First-principles data

crystal  system  theory  remark  result
Si-substituted wurtzite Al$_{0.75}$Sc$_{0.25}$N (cation-site fraction 6.25%) with compensating cation vacancies (cation-site fraction 2.08%)  (0001) film, equibiaxial strain -3%, one SQS realization, cell contents Al$_{32}$Sc$_{12}$Si$_3$N$_{48}$  r2SCAN+rVV10  -  mean basal-plane Born effective charge of Al (⊥ c) 2.61 e; Z*$_{33}$(Al), mean, with axis 3 along c 2.70 e; mean basal-plane Born effective charge of Sc (⊥ c) 3.05 e; Z*$_{33}$(Sc), mean, with axis 3 along c 3.24 e; mean basal-plane Born effective charge of Si (⊥ c) 3.17 e; Z*$_{33}$(Si), mean, with axis 3 along c 3.37 e
wurtzite Al$_{0.75}$Sc$_{0.25}$N:O with 6.25% anion-site substitution and 2.08% of cation sites vacant for charge compensation  (0001) film, equibiaxial strain 0%, one SQS realization, cell contents Al$_{35}$Sc$_{12}$N$_{45}$O$_3$  r2SCAN+rVV10  -  mean basal-plane Born effective charge of Al (⊥ c) 2.61 e; Z*$_{33}$(Al), mean, with axis 3 along c 2.71 e; mean basal-plane Born effective charge of Sc (⊥ c) 3.01 e; Z*$_{33}$(Sc), mean, with axis 3 along c 3.26 e; mean basal-plane Born effective charge of N (⊥ c) -2.69 e; Z*$_{33}$(N), mean, with axis 3 along c -2.79 e
Al,Si-codoped polar orthorhombic (Pca2_1) HfO$_2$ with Al on 6.25% and Si on 3.12% of the cation sites and compensating vacancies on 1.56% of the O sites  no applied stress, one SQS realization with cell contents Hf$_{29}$Al$_2$SiO$_{63}$  r2SCAN+rVV10  -  Born effective charge Z* of Al (average) 3.33 e; Born effective charge Z* of Hf (average) 5.14 e; Born effective charge Z* of Si (average) 4.36 e; Born effective charge Z* of O (average) -2.54 e
wurtzite-type AlN with lanthanum substituted on 16.7% of the cation sites  (0001) film, equibiaxial strain 0%, one SQS realization, cell contents Al$_{40}$La$_8$N$_{48}$  r2SCAN+rVV10  -  mean basal-plane Born effective charge of Al (⊥ c) 2.60 e; Z*$_{33}$(Al), mean, with axis 3 along c 2.72 e; mean basal-plane Born effective charge of La (⊥ c) 3.82 e; Z*$_{33}$(La), mean, with axis 3 along c 3.98 e; mean basal-plane Born effective charge of N (⊥ c) -2.80 e; Z*$_{33}$(N), mean, with axis 3 along c -2.93 e
wurtzite AlN with Be on 8.33% of the cation sites and Ge on 8.33% of the cation sites  stress-free, one quasi-random Al40Be4Ge4N48 cell  r2SCAN+rVV10  -  mean basal-plane Born effective charge of Al (⊥ c) 2.54 e; Z*$_{33}$(Al), mean, with axis 3 along c 2.70 e; mean basal-plane Born effective charge of Be (⊥ c) 1.80 e; Z*$_{33}$(Be), mean, with axis 3 along c 1.88 e; mean basal-plane Born effective charge of Ge (⊥ c) 3.03 e; Z*$_{33}$(Ge), mean, with axis 3 along c 3.16 e
wurtzite AlN with Mg on 16.7% of the cation sites and Sn on 16.7% of the cation sites  stress-free, one quasi-random Al32Mg8Sn8N48 cell  r2SCAN+rVV10  -  mean basal-plane Born effective charge of Al (⊥ c) 2.56 e; Z*$_{33}$(Al), mean, with axis 3 along c 2.67 e; mean basal-plane Born effective charge of Mg (⊥ c) 1.82 e; Z*$_{33}$(Mg), mean, with axis 3 along c 1.98 e; mean basal-plane Born effective charge of Sn (⊥ c) 3.19 e; Z*$_{33}$(Sn), mean, with axis 3 along c 3.49 e
P42/nmc tetragonal HfO$_2$, Al on 6.25% of cation sites, compensating O vacancies on 1.56% of O sites  in-plane lattice fixed to the polar phase's (001) plane at +1% biaxial strain, most stable orientation of this phase, one Hf$_{30}$Al$_2$O$_{63}$ special quasirandom structure  r2SCAN+rVV10  the tetragonal cell is distorted, and is tetragonal only on average  Born effective charge Z* of Al (average) 3.08 e; Born effective charge Z* of Hf (average) 5.15 e; Born effective charge Z* of O (average) -2.55 e
wurtzite-type Al$_{0.75}$Sc$_{0.25}$N with yttrium substituted on 8.33% of the cation sites  (0001) film, equibiaxial strain +1%, one SQS realization, cell contents Al$_{32}$Sc$_{12}$Y$_4$N$_{48}$  r2SCAN+rVV10  -  mean basal-plane Born effective charge of Al (⊥ c) 2.64 e; Z*$_{33}$(Al), mean, with axis 3 along c 2.75 e; mean basal-plane Born effective charge of Y (⊥ c) 3.19 e; Z*$_{33}$(Y), mean, with axis 3 along c 3.38 e; mean basal-plane Born effective charge of Sc (⊥ c) 2.99 e; Z*$_{33}$(Sc), mean, with axis 3 along c 3.33 e
wurtzite-type AlN with zinc substituted on 4.17% and zirconium on 4.17% of the cation sites  no applied stress, one SQS realization with cell contents Al$_{44}$Zn$_2$Zr$_2$N$_{48}$  r2SCAN+rVV10  -  mean basal-plane Born effective charge of Al (⊥ c) 2.56 e; Z*$_{33}$(Al), mean, with axis 3 along c 2.72 e; mean basal-plane Born effective charge of Zn (⊥ c) 1.77 e; Z*$_{33}$(Zn), mean, with axis 3 along c 1.86 e; mean basal-plane Born effective charge of Zr (⊥ c) 3.68 e; Z*$_{33}$(Zr), mean, with axis 3 along c 4.22 e
Hf-substituted wurtzite Al$_{0.75}$Sc$_{0.25}$N (cation-site fraction 6.25%) with compensating cation vacancies (cation-site fraction 2.08%)  (0001) film, equibiaxial strain 0%, one SQS realization, cell contents Al$_{32}$Sc$_{12}$Hf$_3$N$_{48}$  r2SCAN+rVV10  -  mean basal-plane Born effective charge of Al (⊥ c) 2.64 e; Z*$_{33}$(Al), mean, with axis 3 along c 2.76 e; mean basal-plane Born effective charge of Sc (⊥ c) 3.00 e; Z*$_{33}$(Sc), mean, with axis 3 along c 3.37 e; mean basal-plane Born effective charge of Hf (⊥ c) 3.64 e; Z*$_{33}$(Hf), mean, with axis 3 along c 4.55 e
wurtzite Al0.75Sc0.25N with Ca on 4.17% of the cation sites and Hf on 4.17% of the cation sites  stress-free, one quasi-random Al32Sc12Hf2Ca2N48 cell  r2SCAN+rVV10  -  mean basal-plane Born effective charge of Al (⊥ c) 2.63 e; Z*$_{33}$(Al), mean, with axis 3 along c 2.75 e; mean basal-plane Born effective charge of Hf (⊥ c) 3.61 e; Z*$_{33}$(Hf), mean, with axis 3 along c 4.10 e; mean basal-plane Born effective charge of Sc (⊥ c) 3.01 e; Z*$_{33}$(Sc), mean, with axis 3 along c 3.28 e
wurtzite-type AlN with zinc substituted on 16.7% and hafnium on 16.7% of the cation sites  (0001) film, equibiaxial strain -1%, one SQS realization, cell contents Al$_{32}$Zn$_8$Hf$_8$N$_{48}$  r2SCAN+rVV10  -  mean basal-plane Born effective charge of Al (⊥ c) 2.63 e; Z*$_{33}$(Al), mean, with axis 3 along c 2.75 e; mean basal-plane Born effective charge of Zn (⊥ c) 1.81 e; Z*$_{33}$(Zn), mean, with axis 3 along c 1.95 e; mean basal-plane Born effective charge of Hf (⊥ c) 3.64 e; Z*$_{33}$(Hf), mean, with axis 3 along c 4.02 e
wurtzite-type AlN with magnesium substituted on 12.5% and tungsten on 4.17% of the cation sites  no applied stress, one SQS realization with cell contents Al$_{40}$Mg$_6$W$_2$N$_{48}$  r2SCAN+rVV10  -  mean basal-plane Born effective charge of Al (⊥ c) 2.58 e; Z*$_{33}$(Al), mean, with axis 3 along c 2.73 e; mean basal-plane Born effective charge of Mg (⊥ c) 1.83 e; Z*$_{33}$(Mg), mean, with axis 3 along c 2.06 e; mean basal-plane Born effective charge of W (⊥ c) 3.33 e; Z*$_{33}$(W), mean, with axis 3 along c 4.40 e
wurtzite AlN with Er on 25% of the cation sites  stress-free, one quasi-random Al36Er12N48 cell  r2SCAN+rVV10  -  mean basal-plane Born effective charge of Al (⊥ c) 2.61 e; Z*$_{33}$(Al), mean, with axis 3 along c 2.71 e; mean basal-plane Born effective charge of Er (⊥ c) 3.01 e; Z*$_{33}$(Er), mean, with axis 3 along c 3.28 e; mean basal-plane Born effective charge of N (⊥ c) -2.71 e; Z*$_{33}$(N), mean, with axis 3 along c -2.85 e
wurtzite-type AlN with scandium on 16.7% of the cation sites, filling adjoining basal planes sequentially  fully relaxed Al$_{40}$Sc$_8$N$_{48}$ supercell  r2SCAN+rVV10  -  mean basal-plane Born effective charge of Al (⊥ c) 2.56 e; Z*$_{33}$(Al), mean, with axis 3 along c 2.76 e; mean basal-plane Born effective charge of Sc (⊥ c) 3.15 e; Z*$_{33}$(Sc), mean, with axis 3 along c 2.79 e; mean basal-plane Born effective charge of N (⊥ c) -2.66 e; Z*$_{33}$(N), mean, with axis 3 along c -2.77 e
wurtzite AlN with Zn on 16.7% of the cation sites and V on 8.33% of the cation sites  stress-free, one quasi-random Al36Zn8V4N48 cell  r2SCAN+rVV10  the gap is narrow, which makes responses unsure  mean basal-plane Born effective charge of Al (⊥ c) 2.66 e; Z*$_{33}$(Al), mean, with axis 3 along c 2.80 e; mean basal-plane Born effective charge of Zn (⊥ c) 1.80 e; Z*$_{33}$(Zn), mean, with axis 3 along c 2.03 e; mean basal-plane Born effective charge of V (⊥ c) 3.10 e; Z*$_{33}$(V), mean, with axis 3 along c 3.74 e
wurtzite-type AlN with calcium substituted on 4.17% and titanium on 4.17% of the cation sites  no applied stress, one SQS realization with cell contents Al$_{44}$Ca$_2$Ti$_2$N$_{48}$  r2SCAN+rVV10  -  mean basal-plane Born effective charge of Al (⊥ c) 2.56 e; Z*$_{33}$(Al), mean, with axis 3 along c 2.72 e; mean basal-plane Born effective charge of Ca (⊥ c) 2.17 e; Z*$_{33}$(Ca), mean, with axis 3 along c 2.22 e; mean basal-plane Born effective charge of Ti (⊥ c) 3.22 e; Z*$_{33}$(Ti), mean, with axis 3 along c 3.74 e
wurtzite-type AlN with scandium substituted on 25% of the cation sites  (0001) film, equibiaxial strain -1%, one SQS realization, cell contents Al$_{36}$Sc$_{12}$N$_{48}$  r2SCAN+rVV10  -  mean basal-plane Born effective charge of Al (⊥ c) 2.60 e; Z*$_{33}$(Al), mean, with axis 3 along c 2.72 e; mean basal-plane Born effective charge of Sc (⊥ c) 2.99 e; Z*$_{33}$(Sc), mean, with axis 3 along c 3.21 e; mean basal-plane Born effective charge of N (⊥ c) -2.70 e; Z*$_{33}$(N), mean, with axis 3 along c -2.84 e
wurtzite-type AlN with calcium substituted on 33.3% and vanadium on 16.7% of the cation sites  no applied stress, one SQS realization with cell contents Al$_{24}$Ca$_{16}$V$_8$N$_{48}$  r2SCAN+rVV10  -  mean basal-plane Born effective charge of Al (⊥ c) 2.73 e; Z*$_{33}$(Al), mean, with axis 3 along c 2.71 e; mean basal-plane Born effective charge of V (⊥ c) 3.37 e; Z*$_{33}$(V), mean, with axis 3 along c 3.17 e; mean basal-plane Born effective charge of Ca (⊥ c) 2.25 e; Z*$_{33}$(Ca), mean, with axis 3 along c 2.30 e
wurtzite Al0.67Sc0.33N with Y on 8.33% of the cation sites  (0001) film at +3% biaxial strain, one quasi-random Al28Sc16Y4N48 cell  r2SCAN+rVV10  -  mean basal-plane Born effective charge of Al (⊥ c) 2.68 e; Z*$_{33}$(Al), mean, with axis 3 along c 2.86 e; mean basal-plane Born effective charge of Sc (⊥ c) 2.98 e; Z*$_{33}$(Sc), mean, with axis 3 along c 3.40 e; mean basal-plane Born effective charge of Y (⊥ c) 3.17 e; Z*$_{33}$(Y), mean, with axis 3 along c 3.50 e
wurtzite-type AlN with strontium substituted on 8.33% and zirconium on 8.33% of the cation sites  no applied stress, one SQS realization with cell contents Al$_{40}$Sr$_4$Zr$_4$N$_{48}$  r2SCAN+rVV10  -  mean basal-plane Born effective charge of Al (⊥ c) 2.58 e; Z*$_{33}$(Al), mean, with axis 3 along c 2.72 e; mean basal-plane Born effective charge of Sr (⊥ c) 2.30 e; Z*$_{33}$(Sr), mean, with axis 3 along c 2.44 e; mean basal-plane Born effective charge of Zr (⊥ c) 3.87 e; Z*$_{33}$(Zr), mean, with axis 3 along c 4.23 e
wurtzite-type AlN with gallium substituted on 12.5% and lanthanum on 12.5% of the cation sites  no applied stress, one SQS realization with cell contents Al$_{36}$Ga$_6$La$_6$N$_{48}$  r2SCAN+rVV10  -  mean basal-plane Born effective charge of Al (⊥ c) 2.60 e; Z*$_{33}$(Al), mean, with axis 3 along c 2.74 e; mean basal-plane Born effective charge of La (⊥ c) 3.85 e; Z*$_{33}$(La), mean, with axis 3 along c 3.84 e; mean basal-plane Born effective charge of Ga (⊥ c) 2.63 e; Z*$_{33}$(Ga), mean, with axis 3 along c 2.85 e
wurtzite-type AlN with boron substituted on 20.8% of the cation sites  no applied stress, one SQS realization with cell contents Al$_{38}$B$_{10}$N$_{48}$  r2SCAN+rVV10  -  mean basal-plane Born effective charge of Al (⊥ c) 2.54 e; Z*$_{33}$(Al), mean, with axis 3 along c 2.73 e; mean basal-plane Born effective charge of B (⊥ c) 2.29 e; Z*$_{33}$(B), mean, with axis 3 along c 2.29 e; mean basal-plane Born effective charge of N (⊥ c) -2.49 e; Z*$_{33}$(N), mean, with axis 3 along c -2.64 e
wurtzite Al$_{0.75}$Sc$_{0.25}$N with 6.25% Zn on the cation sublattice compensated by V_N on 2.08% of N sites  no applied stress, one SQS realization with cell contents Al$_{33}$Sc$_{12}$Zn$_3$N$_{47}$  r2SCAN+rVV10  -  mean basal-plane Born effective charge of Al (⊥ c) 2.58 e; Z*$_{33}$(Al), mean, with axis 3 along c 2.72 e; mean basal-plane Born effective charge of Sc (⊥ c) 2.99 e; Z*$_{33}$(Sc), mean, with axis 3 along c 3.20 e; mean basal-plane Born effective charge of Zn (⊥ c) 1.77 e; Z*$_{33}$(Zn), mean, with axis 3 along c 1.63 e
Al-doped m-Hf$_{0.5}$Zr$_{0.5}$O$_2$ (P21/c), 12.5 cat% Al, with 3.12% compensating O vacancies  in-plane lattice fixed to the polar phase's (001) plane at -2% biaxial strain, most stable orientation of this phase, one Hf$_{14}$Zr$_{14}$Al$_4$O$_{62}$ special quasirandom structure  r2SCAN+rVV10  -  Born effective charge Z* of Al (average) 3.39 e; Born effective charge Z* of Hf (average) 5.10 e; Born effective charge Z* of Zr (average) 5.14 e; Born effective charge Z* of O (average) -2.53 e
P42/nmc tetragonal HfO$_2$, Al on 12.5% of cation sites, compensating O vacancies on 3.12% of O sites  in-plane lattice fixed to the polar phase's (111) plane at +2% biaxial strain, most stable orientation of this phase, one Hf$_{28}$Al$_4$O$_{62}$ special quasirandom structure  r2SCAN+rVV10  the tetragonal cell is distorted, and is tetragonal only on average  Born effective charge Z* of Al (average) 3.09 e; Born effective charge Z* of Hf (average) 5.09 e; Born effective charge Z* of O (average) -2.50 e
wurtzite-type AlN with beryllium substituted on 4.17% and silicon on 4.17% of the cation sites  no applied stress, one SQS realization with cell contents Al$_{44}$Be$_2$Si$_2$N$_{48}$  r2SCAN+rVV10  -  mean basal-plane Born effective charge of Al (⊥ c) 2.53 e; Z*$_{33}$(Al), mean, with axis 3 along c 2.69 e; mean basal-plane Born effective charge of Be (⊥ c) 1.80 e; Z*$_{33}$(Be), mean, with axis 3 along c 1.88 e; mean basal-plane Born effective charge of Si (⊥ c) 3.04 e; Z*$_{33}$(Si), mean, with axis 3 along c 3.20 e
wurtzite AlN with In on 12.5% of the cation sites and Gd on 12.5% of the cation sites  stress-free, one quasi-random Al36In6Gd6N48 cell  r2SCAN+rVV10  -  mean basal-plane Born effective charge of Al (⊥ c) 2.60 e; Z*$_{33}$(Al), mean, with axis 3 along c 2.71 e; mean basal-plane Born effective charge of Gd (⊥ c) 3.19 e; Z*$_{33}$(Gd), mean, with axis 3 along c 3.31 e; mean basal-plane Born effective charge of In (⊥ c) 2.70 e; Z*$_{33}$(In), mean, with axis 3 along c 3.04 e
P42/nmc tetragonal HfO$_2$ containing 6.25% aluminum and 6.25% phosphorus on the metal sites  no applied stress, one SQS realization with cell contents Hf$_{28}$Al$_2$P$_2$O$_{64}$  r2SCAN+rVV10  the tetragonal cell is distorted, and is tetragonal only on average  Born effective charge Z* of Al (average) 3.19 e; Born effective charge Z* of Hf (average) 5.18 e; Born effective charge Z* of P (average) 4.10 e; Born effective charge Z* of O (average) -2.49 e
wurtzite-type AlN with scandium substituted on 50% of the cation sites  (0001) film, equibiaxial strain -2%, one SQS realization, cell contents Al$_{24}$Sc$_{24}$N$_{48}$  r2SCAN+rVV10  -  mean basal-plane Born effective charge of Al (⊥ c) 2.69 e; Z*$_{33}$(Al), mean, with axis 3 along c 2.81 e; mean basal-plane Born effective charge of Sc (⊥ c) 3.04 e; Z*$_{33}$(Sc), mean, with axis 3 along c 3.23 e; mean basal-plane Born effective charge of N (⊥ c) -2.86 e; Z*$_{33}$(N), mean, with axis 3 along c -3.02 e
wurtzite-type AlN with lithium substituted on 4.17% and phosphorus on 4.17% of the cation sites  no applied stress, one SQS realization with cell contents Al$_{44}$Li$_2$P$_2$N$_{48}$  r2SCAN+rVV10  -  mean basal-plane Born effective charge of Al (⊥ c) 2.55 e; Z*$_{33}$(Al), mean, with axis 3 along c 2.70 e; mean basal-plane Born effective charge of Li (⊥ c) 0.89 e; Z*$_{33}$(Li), mean, with axis 3 along c 0.97 e; mean basal-plane Born effective charge of P (⊥ c) 3.39 e; Z*$_{33}$(P), mean, with axis 3 along c 3.49 e
polar orthorhombic (Pca21) HfO2 with Al on 6.25% of the cation sites, Ce on 3.12% of the cation sites and compensating vacancies on 1.56% of the O sites  stress-free, one quasi-random Hf29Al2CeO63 cell  r2SCAN+rVV10  -  Born effective charge Z* of Al (average) 3.42 e; Born effective charge Z* of Hf (average) 5.18 e; Born effective charge Z* of Ce (average) 5.34 e; Born effective charge Z* of O (average) -2.58 e